crystal & symmetry & system & theory & remark & result \\
\hline
HZO & Pc & W_Hf defect, polar orthorhombic phase, Hf and Zr in alternate (001) planes, charge -1, spin 3/2, about C1 symmetry, nucleus: Zr with 7 O at 2.05 to 2.29 Å, 3.42 Å from the atom with the most spin & DD-PBE0 on HSE06 geometries & - & spin density integrated over the atom's Voronoi cell 0.014 electrons \\
titanium monosilicide & Pnma & Ar bound to the Ti vacancy & r2SCAN meta-GGA & not checked against measurements; the small cell strains the interstitial, raising its energy & common logarithm of the vacancy content per matrix atom that puts half of the Ar in Ar–vacancy complexes at 100 °C -61.4; common logarithm of the vacancy content per matrix atom that puts half of the Ar in Ar–vacancy complexes at 400 °C -34.3; common logarithm of the vacancy content per matrix atom that puts half of the Ar in Ar–vacancy complexes at 800 °C -21.8 \\
bare (110)-oriented tantalum surface & - & surface Ta atom (bonded to 10 Ta, and to Si of the adsorbate; level with the adsorbate-free surface's top heavy atom) beside the adsorbed product of the step SiH2Cl2 → SiH2Cl* + Cl*, 0.81 nm⁻² coverage & r2SCAN ΔSCF on r2SCAN+rVV10 geometries & its lab check passed, but had no case like this; the product may have lower forms & E_B(Ta 4f7/2) (E_F = 0, calibrated to one experimental line) 21.86 eV; Ta 4f7/2 binding energy shift relative to the substrate peak 0.29 eV; initial-state part of BE(Ta 4f7/2) − BE(substrate Ta 4f7/2) 0.37 eV; final-state term of ΔE_B(Ta 4f7/2) relative to the substrate peak -0.08 eV \\
the reaction CH3CCHCCH2* → CH2CCH* + CH3C* on Al/Cu-terminated θ-CuAl2(101) & - & - & rev-vdW-DF2 & this method missed its lab check; the surface itself rearranges; a much lower path may exist & forward barrier E_a,fwd, referenced to the adsorbed reactant 1.78 eV \\
bare (111)-oriented aluminum surface & - & surface Al atom (bonded to 6 Al, and to N of the adsorbate; 0.7 Å above the adsorbate-free surface's top heavy atom) beside intact adsorbed SiMe2(NMe2)2, 0.91 nm⁻² coverage & r2SCAN ΔSCF on r2SCAN+rVV10 geometries & its lab check passed, but had no case like this & E_B(Al 2p3/2) (E_F = 0, calibrated to one experimental line) 73.13 eV; Al 2p3/2 binding energy shift relative to the substrate peak 0.48 eV; initial-state part of BE(Al 2p3/2) − BE(substrate Al 2p3/2) 0.56 eV; final-state term of ΔE_B(Al 2p3/2) relative to the substrate peak -0.08 eV \\
amorphous In-Ga-Zn oxide (In:Ga:Zn = 3:1:2) & - & O atom (neighbours Ga at 1.85 Å (which has 4 O), Zn at 1.92 Å (3 O), In at 2.05 Å (5 O), Zn at 2.49 Å (6 O); 2.87 Å from the defect) at an O vacancy holding one H (charge +1; as H on metal; the missing O was bonded to 1 In and 2 Zn; nearest metals Zn at 1.9 Å, Zn at 2.0 Å, In at 2.1 Å, In at 3.3 Å and Ga at 3.4 Å) & HSE06 on r2SCAN geometries & such values missed their lab check; a learned potential made the glass & NQCC C_Q for ¹⁷O 4.46 MHz; electric field gradient asymmetry parameter 0.61 \\
the gas-phase reaction Hf(N(CH3)2)3Cp + HOSiH2OSiH2OH → Hf(OSiH2OSiH2OH)(N(CH3)2)2Cp + HN(CH3)2 & - & path: direct proton transfer from the second OH; second reactant: a molecular model of a pair of neighbouring silanols; surface modeled: silica & ωB97X-D3(BJ) & - & entropy change from separated reactants to the transition state on the singlet potential energy surface at 298 K and 1 bar -249.3 J/(mol K); zero-point energy of the singlet transition state relative to the separated reactants 12.1 kJ/mol \\
the reaction NiI2* → NiI* + I* on Al-terminated NiAl(100) & - & - & harmonic transition-state theory on RPBE//rev-vdW-DF2 & - & 200 °C forward rate constant, log10(k/s⁻¹) 12.4; 300 °C forward rate constant, log10(k/s⁻¹) 12.4; 400 °C forward rate constant, log10(k/s⁻¹) 12.4; log10 of the site-normalized backward rate constant in s⁻¹ at unit coverages, 300 °C 10.3 \\